| Crystal | Symmetry | Case | Functional | Remark | Result |
|---|---|---|---|---|---|
| TaNbO5 | Pm | neutral O vacancy (next to 2 Nb), 28-atom cell | revTPSS | doubtful: the moment doesn't fit the electron count, so bands are partly filled on this k-mesh | total spin moment per cell 1.063 Bohr magnetons; maximum atom-resolved spin moment 0.376 Bohr magnetons |
| MnS | I-4m2 | In substituting for Mn, 1 in 16 | v2-sregTM | - | total spin moment per cell 4.003 Bohr magnetons; maximum atom-resolved spin moment 4.168 Bohr magnetons |
| sodium lanthanum titanate (NaLaTi2O6) | R3 | v_Ti[0] (site 1 of 2), supercell of 40 atoms | DFT-r2SCAN | - | total spin moment per cell 4 Bohr magnetons; maximum atom-resolved spin moment 0.797 Bohr magnetons |
| InGaAlP3 | P21 | v_P[0] (next to 1 Al, 2 Ga and 1 In), supercell of 24 atoms | r²SCAN+D4 | doubtful: the moment doesn't fit the electron count, so bands are partly filled on this k-mesh | total spin moment per cell 0.889 Bohr magnetons; maximum atom-resolved spin moment 0.103 Bohr magnetons |
| magnesium fluorotitanate (MgTiF6) | P-31c | Bi_Ti, substituted fraction x = 1/6 | LAK | - | total spin moment per cell 1 Bohr magnetons; maximum atom-resolved spin moment 0.193 Bohr magnetons |
| LiZrNiIn | F-43m | Cu_Ni, substituted fraction x = 1/8 | optB86b-vdW | doubtful | total spin moment per cell 0.001 Bohr magnetons; maximum atom-resolved spin moment 0.000 Bohr magnetons |
| magnesium boronitride (Mg3BN3) | P4/mmm | Au_Mg (5-fold site), substituted fraction x = 1/24 | optB86b-vdW | doubtful | total spin moment per cell 0.334 Bohr magnetons; maximum atom-resolved spin moment 0.104 Bohr magnetons |
| YInAlN3 | P21 | neutral Al vacancy, 36-atom cell | r²SCAN+D3(BJ) | - | total spin moment per cell 3 Bohr magnetons; maximum atom-resolved spin moment 0.682 Bohr magnetons |
| WAlO4 | C2/m | Co_Al, 25% Co substitution | DFT-r2SCAN | doubtful: the moment doesn't fit the electron count, so bands are partly filled on this k-mesh | total spin moment per cell 2.5 Bohr magnetons; maximum atom-resolved spin moment 2.413 Bohr magnetons |
| RbAmCO5 | P63/mmc | v_O[0] (4-fold site), supercell of 48 atoms | N12 | - | total spin moment per cell 26 Bohr magnetons; maximum atom-resolved spin moment 5.767 Bohr magnetons |
| Mg7ReP4N12 | P1 | two solute atoms far from each other | TM | - | total spin moment per cell 4 Bohr magnetons; maximum atom-resolved spin moment 2.030 Bohr magnetons |
| GeNO2 | Pm | v_Ge[0] (site 1 of 2), supercell of 32 atoms | rVV10 | - | total spin moment per cell 4 Bohr magnetons; maximum atom-resolved spin moment 0.874 Bohr magnetons |
| ZrBrCl | - | Se_Cl in a sheet, 8.33% Se substitution | DFT-PBEsol | - | total spin moment per cell 1 Bohr magnetons; maximum atom-resolved spin moment 0.235 Bohr magnetons |
| Pd7Ni | Fm-3m | v_Pd[0] (next to 12 Pd), supercell of 32 atoms | DFT-r2SCAN | doubtful | total spin moment per cell 13.65 Bohr magnetons |
| Cu2HgSnTe4 | I-42m | Zr substituting for Hg, 1 in 4 | MS-PBEl | doubtful | total spin moment per cell 0.445 Bohr magnetons; maximum atom-resolved spin moment 0.229 Bohr magnetons |
| CaGa4O7 | C2/c | C substituting for Ga (site 2 of 2), 1 in 8 | DFT-PBEsol | - | total spin moment per cell 0.948 Bohr magnetons; maximum atom-resolved spin moment 0.130 Bohr magnetons |
| Ag2FeSiS4 | Pc | Bi_Si, substituted fraction x = 1/4 | mBEEF | - | total spin moment per cell 17 Bohr magnetons; maximum atom-resolved spin moment 3.560 Bohr magnetons |
| WMoSe4 | R3m | Se_Mo[0], supercell of 24 atoms | DFT (LDA) | doubtful: the moment doesn't fit the electron count, so bands are partly filled on this k-mesh | total spin moment per cell 0.596 Bohr magnetons; maximum atom-resolved spin moment 0.175 Bohr magnetons |
| KGeH3 | Pm | Sb substituting for Ge, 1 in 6 | TASK | - | total spin moment per cell 1 Bohr magnetons; maximum atom-resolved spin moment 0.154 Bohr magnetons |
| TiPd2Zn3 | P4mm | Al_Zn (next to 5 Pd, 1 Ti and 8 Zn), substituted fraction x = 1/12 | DFT-HSE06 | doubtful | total spin moment per cell 5.225 Bohr magnetons |
| K2LiGaF6 | Fm-3m | Ge_Ga, substituted fraction x = 1/4 | DFT (LDA) | - | total spin moment per cell 1 Bohr magnetons; maximum atom-resolved spin moment 0.356 Bohr magnetons |
| SrBi2ZrO6 | R3 | Bi_Sr[0], supercell of 40 atoms | TASK | - | total spin moment per cell 0.995 Bohr magnetons; maximum atom-resolved spin moment 0.425 Bohr magnetons |
| MgCd3STe3 | R3m | v_Cd[0] (next to 1 S and 3 Te), supercell of 32 atoms | DFT-PBEsol | doubtful | total spin moment per cell 0.233 Bohr magnetons; maximum atom-resolved spin moment 0.045 Bohr magnetons |
| CsRbTe | P4/nmm | Sb substituting for Te, 1 in 8 | r²SCAN+D4 | - | total spin moment per cell 1 Bohr magnetons; maximum atom-resolved spin moment 0.682 Bohr magnetons |